Computed values

With optB86b-vdW, we obtain for a bilayer of GaSe-type GaInSe2 (Se-In-Ga-Se from the bottom) on GaSe-type GaInSe2 (Se-Ga-In-Se from the bottom) in AbbA BccB stacking (sites labeled bottom to top, uppercase for anions and lowercase for cations) (remark: not checked against measurements; sensitive to the choice of valence shells) a spacing of the atomic planes bounding the van der Waals gap of 3.089 Å.